Mo2VSe2Te4 (space group P3m1) was studied in LDA, where its magnetic moment equals 0.09 μB per atom.
C6H10Cl4N4Pt (space group P-1) (at 0.5 GPa) was studied in MS0, where its electron effective mass equals 2.51 electron masses.
LaBi (lanthanum monobismuthide) (space group P4/mmm) was studied in PBEsol+D3 (remark: doubtful), where its mean Fermi velocity equals 3.961 10⁵ m/s.
Sc5BiTe4 (space group Immm) was studied in HSE06, where its formation energy equals -1.17 eV per atom.